compound  space group  theory  result
tetragonal Pt₂CoAl₂  I4/mmm  PBEsol  magnetic moment per atom 0.34 μB/atom
Sn3Bi2Se3Te3  C2/m  PBEsol  V/N 30.1 Å^3/atom
double perovskite MgLa₂GeO₆  -  PBEsol  heat of formation -2.98 eV/atom
cubic TaSTe  F-43m  AM05  V/N 23.9 Å^3/atom